| Formula | Symmetry | Theory | Result | measured |
|---|---|---|---|---|
| GeSiN2O | Cm | RPBE | calculated band gap 3.72 eV | - |
| 4H diamond (carbon) | - | PET-OMat-S (machine-learned potential) | bulk modulus 424 GPa | C (diamond, Fd-3m): bulk modulus 442 GPa |